First-principles data

According to ωB97X-D3(BJ), the reactant complex of the gas-phase ligand exchange Cu(P(CH3)3)(acac) + Zn(C2H5)2 → Cu(P(CH3)3)(C2H5) + Zn(C2H5)(acac) (singlet; acac: acetylacetonate) has a length of the Cu–O bond that is cleaved in the reaction of 1.99 Å, a Mayer bond order of the reaction's scissile Cu–O bond of 0.76, a length of the Zn–C bond that is cleaved in the reaction of 1.98 Å, a Mayer bond order of the reaction's scissile Zn–C bond of 0.96, a d(Cu–C) for the bond formed by the reaction of 3.54 Å and a Cu-C MBO (bond formed on reaction) of 0.00.